First-principles data

Sn1 Ta5 (Cmmm, No. 65) / r2SCAN meta-GGA / elastic constant (C44): 115 GPa / elastic constant (C55): 106 GPa / elastic constant (C66): 37.2 GPa